## amorphous InGaZnO4, O atom (bonded to 1 In and 2 Ga; 2.62 Å from the defect) at an O vacancy holding two H (charge 0; as two H on metals; the missing O was bonded to 2 In, 1 Ga and 1 Zn; nearest metals In at 2.1 Å, Zn at 2.2 Å, Ga at 2.3 Å, In at 2.6 Å and Zn at 3.0 Å)
r2SCAN meta-GGA results
remark: such values missed their lab check; a learned potential made the glass
quadrupole coupling C_Q of ¹⁷O: 6.44 MHz
field-gradient asymmetry η: 0.43